DFT results

formula, space group, case, theory, remark, result
ordered In₀.₂₅Ga₀.₇₅S, -, 2D slab, DFT (PBE), -, enthalpy of mixing from the two-dimensional end members GaS and InS of the same structure type 15.36 meV atom⁻¹
SnO, -, "neutral O vacancy in a sheet, 36-atom cell, O-rich", SevenNet-l3i5 (machine-learned potential), -, E_f 3.92 eV
Li₄PbSe₂I₂, "P4/mmm, tetragonal", "Pb_{I}⁰ (8-fold site), 36-atom cell", PBE+D3(BJ), -, net spin magnetisation per cell 2.926 μ_B; maximum atom-resolved spin moment 1.264 μ_B
HfNF, P-1, "(001) surface, 15.9 Å film", DFT (PBE), -, VBM depth below vacuum 5.39 eV
Hf₃Ge₂, "P4/mbm, tetragonal", -, rev-vdW-DF2, -, density of states within about 0.2 eV of the Fermi energy 0.682 states/eV per atom
zirconium nitride (ZrN), "P6₃/mmc, hexagonal", "(101̄0) surface plane, 5.5 Å film", WC, doubtful: it includes the strain energy of another functional's geometry, E_surf 1.65 J/m2
anhydrite (CaSO4), Cmcm, "(100) surface, 10.5 Å film", HSE06@PBE, -, calculated smallest valence-to-conduction band gap at the same k-point 7.585 eV
La₂YLuO₆, "Pm, monoclinic", "N_{O} (next to 2 La, 2 Lu and 1 Y), 1 in 24", r²SCAN+rVV10, -, net spin magnetisation per cell 1 μ_B; maximum atom-resolved spin moment 0.735 μ_B
lithium bismuthate (LiBiO₃), "R3̄, rhombohedral", -, DFT (PBEsol), -, formation energy per atom -1.24 eV atom⁻¹
TiRu₂NbO₈, "Cmm2, orthorhombic", "Va_{Ru}⁰ (site 1 of 2), 24-atom cell, from the pure elements", PET-OMat-S (machine-learned potential), -, E_f 2.96 eV
HfSn3S8, P1, "neutral S vacancy (site 2 of 8), 24-atom cell", r²SCAN+rVV10, -, calculated largest spacing between adjacent energy levels near the Fermi level 1.002 eV; calculated gap between the highest occupied and lowest unoccupied levels 1.002 eV
KYC₄ (010), "C2/m, monoclinic", 5.8 Å film, DFT (PBE), -, E_vac − E_CBM 3.12 eV